Calculated properties

formula & space group & case & theory & remark & result \\
\hline
(110) tetragonal Fe$_2$Co$_3$Pt$_5$ surface & P4/mmm & 5.7 Å thick & HSE06 & doubtful: the cells may be in different spin or electronic states, so their differences needn't come from the stated change & mean density of states in a window of roughly ±0.2 eV centred on E$_F$ 0.356 states/eV per atom; spin polarization P close to the Fermi level -29.35 %; highest spin magnetic moment among all atomic sites 3.645 μB \\
HfNi8 & I4/mmm & (110) surface, 10.7 Å film & vdW-DF-C09 & - & mean density of states in a window of roughly ±0.2 eV centred on E$_F$ 1.525 states/eV per atom; spin polarization P close to the Fermi level -51.23 %; highest spin magnetic moment among all atomic sites 0.373 μB \\
PtNb2Te6 & C2/m & - & rVV10 & - & mean density of states in a window of roughly ±0.2 eV centred on E$_F$ 0.287 states/eV per atom \\
Pd3CuIn2 & P4/mmm & (101) surface, 9.2 Å film & r2SCAN & - & mean density of states in a window of roughly ±0.2 eV centred on E$_F$ 0.409 states/eV per atom \\
(10$\bar{1}$1) AlB2-type vanadium diboride surface & P6/mmm & 3.9 Å thick & r²SCAN+D3(BJ)-ATM & - & mean density of states in a window of roughly ±0.2 eV centred on E$_F$ 0.321 states/eV per atom \\
(100) tetragonal ScRu$_2$P$_2$ surface & I4/mmm & 6.0 Å thick & r²SCAN+SOC & - & mean density of states in a window of roughly ±0.2 eV centred on E$_F$ 0.588 states/eV per atom \\
(001) orthorhombic MnRhP surface & Pnma & 14.0 Å thick & r2SCAN & - & mean density of states in a window of roughly ±0.2 eV centred on E$_F$ 0.397 states/eV per atom; spin polarization P close to the Fermi level -13.60 %; highest spin magnetic moment among all atomic sites 4.021 μB \\
(100) tetragonal Cs$_2$RbNbOF$_5$ surface & I4mm & 6.6 Å thick & PBEsol & doubtful: the average over energy may be far from the value at the Fermi level itself, and can even change the other way & mean density of states in a window of roughly ±0.2 eV centred on E$_F$ 0.731 states/eV per atom \\
trigonal La$_6$Co$_2$Ni & P$\bar{3}$1m & - & r²SCAN-L & - & mean density of states in a window of roughly ±0.2 eV centred on E$_F$ 1.045 states/eV per atom \\
(100) tetragonal TiCoAl surface & I4mm & 5.6 Å thick & BEEF-vdW & - & mean density of states in a window of roughly ±0.2 eV centred on E$_F$ 1.013 states/eV per atom; spin polarization P close to the Fermi level -3.55 %; highest spin magnetic moment among all atomic sites 1.054 μB \\
(10$\bar{1}$1) hexagonal BaMg$_3$ surface & P6$_3$/mmc & 8.2 Å thick & PBEsol & doubtful & mean density of states in a window of roughly ±0.2 eV centred on E$_F$ 0.976 states/eV per atom \\
ScAgAs$_2$ & - & (101) film, thickness t ≈ 11 Å (ordered-cell indices), Pd substitution at the outermost Ag sites & PBEsol & - & mean density of states in a window of roughly ±0.2 eV centred on E$_F$ 0.444 states/eV per atom \\
tetragonal ZrCoGe & P4/nmm & - & OFR2 & - & mean density of states in a window of roughly ±0.2 eV centred on E$_F$ 0.818 states/eV per atom \\
(0001) hexagonal V$_3$Zn$_3$Al surface & P6$_3$/m & 8.7 Å thick & PBEsol & - & mean density of states in a window of roughly ±0.2 eV centred on E$_F$ 0.744 states/eV per atom \\
(100) tetragonal Ru$_2$CuAl$_3$ surface & P4/nmm & 6.3 Å thick & r²SCAN+SOC & - & mean density of states in a window of roughly ±0.2 eV centred on E$_F$ 0.470 states/eV per atom \\
trigonal Rh$_2$CoAl & P3m1 & - & PBEsol & - & mean density of states in a window of roughly ±0.2 eV centred on E$_F$ 1.060 states/eV per atom; Fermi-surface average of v$_F$ 2.834 10⁵ m/s; spin polarization P close to the Fermi level 6.93 %; Hill shear modulus 116.9 GPa; polycrystalline Young's modulus (Hill) 298.0 GPa; elastic stiffness coefficient c$_{11}$ 397.5 GPa \\
(11$\bar{2}$0) rhombohedral Mn$_2$Fe$_2$Co surface & R3m & 3.6 Å thick & r2SCAN & - & mean density of states in a window of roughly ±0.2 eV centred on E$_F$ 0.642 states/eV per atom; spin polarization P close to the Fermi level -46.43 %; highest spin magnetic moment among all atomic sites 4.167 μB \\
monoclinic AuAgSn$_2$ & P2$_1$/m & - & vdW-DF & - & mean density of states in a window of roughly ±0.2 eV centred on E$_F$ 0.425 states/eV per atom \\
(110) tetragonal MgIr$_4$ surface & I4/m & 8.6 Å thick & PBEsol & - & mean density of states in a window of roughly ±0.2 eV centred on E$_F$ 0.998 states/eV per atom \\
NiAs-type AlP & P63/mmc & - & HSE12 & - & mean density of states in a window of roughly ±0.2 eV centred on E$_F$ 0.068 states/eV per atom \\
(100) tetragonal MgMnSi surface & P4/nmm & 5.7 Å thick & HSE06 & - & mean density of states in a window of roughly ±0.2 eV centred on E$_F$ 0.299 states/eV per atom; spin polarization P close to the Fermi level 14.36 % \\
(11$\bar{2}$0) trigonal YScCu$_2$Ga$_2$ surface & P$\bar{3}$m1 & 6.4 Å thick & r2SCAN & - & mean density of states in a window of roughly ±0.2 eV centred on E$_F$ 0.811 states/eV per atom \\
WCr & - & (001) film, t ≈ 12 Å, outermost W atoms replaced with Mo & HISS & - & mean density of states in a window of roughly ±0.2 eV centred on E$_F$ 0.492 states/eV per atom \\
ScNiC2 & P4/nmm & - & r²SCAN+rVV10 & - & mean density of states in a window of roughly ±0.2 eV centred on E$_F$ 0.388 states/eV per atom \\
(100) monoclinic NiZn$_{13}$ surface & C2/m & 10.4 Å thick & PBEsol & - & mean density of states in a window of roughly ±0.2 eV centred on E$_F$ 0.291 states/eV per atom \\
(001) tetragonal FePt$_2$ surface & I4/mmm & 11.3 Å thick & LDA & - & mean density of states in a window of roughly ±0.2 eV centred on E$_F$ 0.858 states/eV per atom; spin polarization P close to the Fermi level -26.40 %; highest spin magnetic moment among all atomic sites 2.979 μB \\
GdLa2O3 & - & (10-10) film, about 9 Å thick (on the ordered crystal's own axes) & HSE06 & - & mean density of states in a window of roughly ±0.2 eV centred on E$_F$ 0.253 states/eV per atom; spin polarization P close to the Fermi level 8.31 %; highest spin magnetic moment among all atomic sites 6.996 μB \\
(010) orthorhombic CoNi$_2$Te$_2$ surface & Ibam & 10.4 Å thick & MS-B86bl & - & mean density of states in a window of roughly ±0.2 eV centred on E$_F$ 0.675 states/eV per atom \\
tetragonal NpPd$_2$Si$_2$ & I4/mmm & - & r2SCAN & not the ground state & mean density of states in a window of roughly ±0.2 eV centred on E$_F$ 0.744 states/eV per atom; spin polarization P close to the Fermi level 17.63 %; highest spin magnetic moment among all atomic sites 3.774 μB \\
Mg3Sc4Rh & P4/mmm & (110) surface, 11.5 Å film & PBEsol & - & mean density of states in a window of roughly ±0.2 eV centred on E$_F$ 1.069 states/eV per atom; highest spin magnetic moment among all atomic sites 0.067 μB \\
CuHfP2 & P4/nmm & (101) surface, 9.9 Å film & r2SCAN & - & mean density of states in a window of roughly ±0.2 eV centred on E$_F$ 0.400 states/eV per atom \\
BaPd2GaSb & P4/nmm & - & LDA & - & mean density of states in a window of roughly ±0.2 eV centred on E$_F$ 0.616 states/eV per atom \\